First-principles data

DFT-LDA run on W2Mn3Co (space group R-3m) finished: mean density of states in a window of roughly ±0.2 eV centred on EF = 1.038 states/eV per atom
DFT (PBEsol) run on Ag6 Ga1 Zn1 (space group P4/mmm) finished: mean density of states in a window of roughly ±0.2 eV centred on EF = 0.314 states/eV per atom, Hill-averaged shear modulus GH = 26.48 GPa, VRH-averaged elastic modulus E = 73.74 GPa, elastic stiffness constant C11 = 131.4 GPa, elastic stiffness constant C12 = 101.7 GPa, elastic stiffness constant C13 = 109.1 GPa
DFT (PBEsol) run on YNaO2 (space group P63/mmc), on the lattice of YAgO2 (remark: without LO-TO splitting) finished: highest optical phonon frequency at Γ = 671 cm-1
HSE06 hybrid DFT run on Cu1 La3 Pb1 S7 (space group P6_3) finished: calculated direct band gap = 1.840 eV, Hill-averaged shear modulus GH = 21.40 GPa, VRH-averaged elastic modulus E = 55.82 GPa, elastic stiffness constant C11 = 102.0 GPa, elastic stiffness constant C12 = 33.40 GPa, elastic stiffness constant C13 = 44.44 GPa
r2SCAN meta-GGA run on Al1 Mo5 Ti1 (space group Fmm2), pressure: 1.5 GPa finished: d_max from Mo to its first coordination shell = 2.737 Å, ΔV/V = -0.675 %
r2SCAN-L run on Cu1 Gd2 O4 (space group I4/mmm) finished: net magnetic moment μ = 2.00 μ_B/atom
HSE06 hybrid DFT run on AuPd2InSn4 (space group P-3m1) finished: formation energy = -0.34 eV atom⁻¹
DFT (PBEsol) run on Co1 Hf4 P1 (space group P4/mcc) finished: mean density of states in a window of roughly ±0.4 eV centred on EF = 0.884 states/eV per atom